First-principles data

LDA (VWN) gives tetragonal Ga6LiNi (#123) a calculated VBM–CBM gap of 0.00 eV. PBEsol gives orthorhombic B2CdO4 (#66) a conduction-band effective mass of 0.49 m_0.